Computed values

Within DFT (r2SCAN), Sc migration by the vacancy mechanism in Ti (P63/mmc) (on Ti's site, paired with a vacancy of Ti) (remark: a structure wasn't relaxed in its final electronic state) is found to have a Sc magnetic moment at the saddle point of 0.01 μB, a relaxation volume ΔV_rel at the transition state of -1.5 Å³ and a shortest Sc–Ti separation in the transition-state geometry of 2.85 angstrom.